Au on the Ga site (AuGa) in CuAu-ordered GaAlAs2 (chemically ordered alloy, growth conditions giving the lowest formation energy, Δμ(Au) = 0 eV, Δμ(Ga) = -0.83 eV with respect to elemental Au and Ga) was studied in r2SCAN with HSE06 band edges (remark: not checked against measurements), where its formation energy with Fermi level at valence band top (charge 0) equals 1.73 eV, its formation energy with Fermi level at valence band top (charge -1) equals 2.34 eV, its formation energy with Fermi level at valence band top (charge -2) equals 3.39 eV and its formation energy with Fermi level in mid gap equals 1.42 eV. Within r2SCAN with HSE06 band edges, an interstitial B atom (B(i)) in GaAl7N8 (Cm, No. 8) (ordered phase of the alloy, optimal growth conditions for incorporation, B chemical potential -1.45 eV relative to its elemental reference) (remark: a lower state may be missing; an unsure finite-size correction; not checked against measurements) is found to have a formation energy with Fermi level at valence band top (charge +3) of -1.24 eV and a formation energy with Fermi level at valence band top (charge -3) of 22.72 eV. Al on Cd's site in wurtzite CdSe (P63mc) (in the growth that favours it most, with chemical potentials relative to the elements of -0.44 eV for Al and 0 eV for Cd) was studied in r2SCAN+rVV10 with HSE06 band edges + a hydrogenic model with r2SCAN's band mass (remark: not checked against measurements), where its formation energy with Fermi level at valence band top (charge 0) equals 0.21 eV. P on O's site in β-Ga2O3 (C2/m) (on the 4i site with 3 Ga neighbours at a mean 1.87 Å, with the pure elements as reservoirs) was studied in HSE06 (remark: an unsure finite-size correction; not checked against measurements), where its formation energy with Fermi level at valence band top (charge +5) equals -5.33 eV. Within r2SCAN with HSE06 band edges, B on the Ga site (BGa) in cubic gallium(III) phosphide (optimal growth conditions for doping, B at -0.26 eV and Ga at -0.35 eV on a chemical-potential scale where the pure elements are 0) (remark: not converged with the cell's size; not checked against measurements) is found to have a formation energy with Fermi level at valence band top (charge -1) of 3.66 eV. Sb on S's site in zinc-blende ZnS (F-43m) (in the growth that favours it most, with chemical potentials relative to the elements of -0.15 eV for Sb and -1.97 eV for S) was studied in r2SCAN with HSE06 band edges (remark: not checked against measurements), where its formation energy with Fermi level at valence band top (charge +2) equals 0.57 eV, its formation energy with Fermi level at valence band top (charge +1) equals 0.84 eV, its formation energy with Fermi level at valence band top (charge -1) equals 3.36 eV and its formation energy with Fermi level in mid gap equals 1.68 eV. K on the Si site (KSi) in sinoite (disilicon dinitride oxide) (atoms exchanged with reservoirs of the pure elements) was studied in HSE06 (remark: not checked against measurements), where its formation energy with Fermi level at valence band top (charge -3) equals 19.04 eV. Within r2SCAN with HSE06 band edges, In on the Si site (InSi) in alpha-silicon nitride (Wyckoff position 6c, coordinated by 4 N at an average distance of 1.74 Å, most favourable growth conditions, Δμ_In = 0 eV and Δμ_Si = -1.6 eV relative to the elemental phases) (remark: not converged with the cell's size; an unsure finite-size correction; not checked against measurements) is found to have a formation energy with Fermi level at valence band top (charge -3) of 16.84 eV and a formation energy with Fermi level at valence band top (charge -4) of 23.77 eV. Within r2SCAN with HSE06 band edges, H on the O site (HO) in alpha-aluminium oxide (R-3c, No. 167) (optimal growth conditions for doping, H at -0.71 eV and O at -5.51 eV on a chemical-potential scale where the pure elements are 0) (remark: not checked against measurements) is found to have a formation energy with Fermi level at valence band top (charge +1) of -3.26 eV, a formation energy with Fermi level at valence band top (charge 0) of 3.78 eV, a formation energy with Fermi level at valence band top (charge -1) of 10.93 eV and a formation energy with Fermi level in mid gap of 0.79 eV. Within r2SCAN with HSE06 band edges, substitutional Bi (BiSi) in diamond cubic silicon (Fd-3m, No. 227) (optimal growth conditions for doping, Bi at 0 eV and Si at 0 eV on a chemical-potential scale where the pure elements are 0) (remark: not checked against measurements) is found to have a formation energy with Fermi level at valence band top (charge +1) of 0.85 eV and a formation energy with Fermi level in mid gap of 1.42 eV. Within r2SCAN with HSE06 band edges, an interstitial Ta atom (Ta(i)) in zinc-blende boron phosphide (dopant-favourable growth limit, μ_Ta − μ_Ta(elemental) = -1.48 eV) (remark: a lower state may be missing; not checked against measurements) is found to have a formation energy with Fermi level at valence band top (charge +2) of 7.22 eV, a formation energy with Fermi level at valence band top (charge +1) of 7.41 eV, a formation energy with Fermi level at valence band top (charge 0) of 8.63 eV, a formation energy with Fermi level at valence band top (charge -1) of 10.21 eV and a formation energy with Fermi level in mid gap of 8.39 eV. Within r2SCAN with HSE06 band edges, an interstitial Cr atom (Cr(i)) in rhombohedral barium titanium oxide (dopant-favourable growth limit, μ_Cr − μ_Cr(elemental) = 0 eV) (remark: a lower state may be missing; an unsure finite-size correction; not checked against measurements) is found to have a formation energy with Fermi level at valence band top (charge +6) of -6.92 eV and a formation energy with Fermi level at valence band top (charge +5) of -6.50 eV.